Calculated properties

Q: What does r2SCAN give for a Zn atom (bonded to 4 O; 2.85 Å from the defect) at an O vacancy holding one H (charge +1; as H on metal; the missing O was bonded to 2 In and 1 Ga; nearest metals Ga at 1.9 Å, In at 2.3 Å, In at 2.6 Å, Zn at 2.8 Å and In at 3.1 Å) in a-InGaZnO4 (cooling rate 270 K/ps) (remark: not checked against measurements; a learned potential made the glass; without the cell's charged background, about 0.2 eV higher per unit of positive charge; with the core hole its sign may differ)?
A: The Zn 1s binding energy shift without final-state effects, relative to the Zn average in the defect-free film is 0.19 eV and the initial-state ΔBE(Zn 1s) vs. the same atom without the defect is 0.12 eV.